Q: What does r2SCAN+U give for triclinic Cr6O11 (space group P-1, triclinic)?
A: The maximum local magnetic moment is 2.17 μB, the saturation magnetic polarisation J_s is 1.00 T, the Fermi-level spin polarization magnitude is 100 % and the lowest energy among non-FM spin configurations, referenced to FM is 21 meV per magnetic atom.

Task: estimate the r²SCAN result for tetragonal La4SiO2 (space group I4/mmm, tetragonal).
Answer: maximum local magnetic moment 0.11 μB, saturation magnetic polarisation J_s 0.00 T, Fermi-level spin polarization magnitude 0.00 % and lowest energy among non-FM spin configurations, referenced to FM -11 meV per magnetic atom

Q: What does r²SCAN give for monoclinic BiWO2 (space group P2/c, monoclinic) (remark: the magnetic order is undecided)?
A: The maximum local magnetic moment is 0.61 μB, the saturation magnetic polarisation J_s is 0.00 T and the Fermi-level spin polarization magnitude is 0.00 %.

Q: What does r²SCAN give for trigonal LiSc15C8 (space group P3m1, trigonal) (remark: the magnetic order is undecided)?
A: The maximum local magnetic moment is 0.11 μB, the saturation magnetic polarisation J_s is 0.01 T and the Fermi-level spin polarization magnitude is 18 %.

Task: estimate the r2SCAN+rVV10 result for alpha-Fe2O3 (space group R-3c).
Answer: maximum local magnetic moment 3.69 μB, saturation magnetic polarisation J_s 0.00 T and lowest energy among non-FM spin configurations, referenced to FM -407.9 meV per magnetic atom
Experimentally, Fe2O3 (R-3c) has an ordered moment of 5 μB (α, corundum, for Fe) and a saturation magnetisation of 0.00276 T (hematite (α), weak moment from spin canting).

Q: What does r²SCAN give for orthorhombic Tb2Co2In (space group Cmmm, orthorhombic) (remark: 4f moments left out)?
A: The maximum local magnetic moment is 1.53 μB, the saturation magnetic polarisation J_s is 0.00 T, the Fermi-level spin polarization magnitude is 0.00 % and the lowest energy among non-FM spin configurations, referenced to FM is -30 meV per magnetic atom.

Q: What does r²SCAN give for tetragonal Gd2RuGa4Sn2 (space group I4/mmm, tetragonal)?
A: The maximum local magnetic moment is 7.11 μB, the saturation magnetic polarisation J_s is 0.00 T, the Fermi-level spin polarization magnitude is 0.00 % and the lowest energy among non-FM spin configurations, referenced to FM is -15 meV per magnetic atom.

Q: What does r²SCAN give for hexagonal Zr2Fe3Ge (space group P6_3/mmc, hexagonal)?
A: The maximum local magnetic moment is 2.34 μB, the saturation magnetic polarisation J_s is 0.59 T, the Fermi-level spin polarization magnitude is 30 % and the lowest energy among non-FM spin configurations, referenced to FM is 9 meV per magnetic atom.

Q: What does r2SCAN+rVV10 give for orthorhombic Ni2MnTe3 (space group Pmmn, orthorhombic)?
A: The maximum local magnetic moment is 3.71 μB, the saturation magnetic polarisation J_s is 0.00 T, the Fermi-level spin polarization magnitude is 0.00 % and the lowest energy among non-FM spin configurations, referenced to FM is -30 meV per magnetic atom.

Q: What does r2SCAN+U give for orthorhombic TlFeO3 (space group Pnma, orthorhombic)?
A: The maximum local magnetic moment is 3.96 μB, the saturation magnetic polarisation J_s is 0.00 T and the lowest energy among non-FM spin configurations, referenced to FM is -189 meV per magnetic atom.

Task: estimate the r²SCAN result for monoclinic Cu3NiO6 (space group P2/m, monoclinic).
Answer: maximum local magnetic moment 0.82 μB, saturation magnetic polarisation J_s 0.00 T, Fermi-level spin polarization magnitude 0.00 % and lowest energy among non-FM spin configurations, referenced to FM -9 meV per magnetic atom

Task: estimate the r²SCAN result for BiIrO4 (space group C2/c).
Answer: maximum local magnetic moment 0.53 μB, saturation magnetic polarisation J_s 0.00 T, Fermi-level spin polarization magnitude 0.00 % and lowest energy among non-FM spin configurations, referenced to FM -10 meV per magnetic atom

Q: What does r²SCAN give for monoclinic Sc4NiTe (space group P2_1/m, monoclinic) (remark: the magnetic order is undecided)?
A: The maximum local magnetic moment is 0.24 μB, the saturation magnetic polarisation J_s is 0.00 T, the Fermi-level spin polarization magnitude is 0.00 % and the lowest energy among non-FM spin configurations, referenced to FM is -3 meV per magnetic atom.

Task: estimate the r²SCAN result for orthorhombic LuZr5Ge4 (space group Amm2, orthorhombic).
Answer: maximum local magnetic moment 0.15 μB, saturation magnetic polarisation J_s 0.07 T, Fermi-level spin polarization magnitude 9 % and lowest energy among non-FM spin configurations, referenced to FM 4 meV per magnetic atom

Q: What does revTPSS give for tetragonal ScNbSi (space group P4/nmm, tetragonal) (remark: the magnetic order is undecided)?
A: The maximum local magnetic moment is 0.04 μB, the saturation magnetic polarisation J_s is 0.02 T, the Fermi-level spin polarization magnitude is 1 % and the lowest energy among non-FM spin configurations, referenced to FM is 0.0 meV per magnetic atom.

Task: estimate the r²SCAN result for trigonal LiGdZn2Ge2 (space group P-3m1, trigonal) (remark: the magnetic order is undecided).
Answer: maximum local magnetic moment 7.05 μB, saturation magnetic polarisation J_s 0.77 T, Fermi-level spin polarization magnitude 39 % and lowest energy among non-FM spin configurations, referenced to FM 1 meV per magnetic atom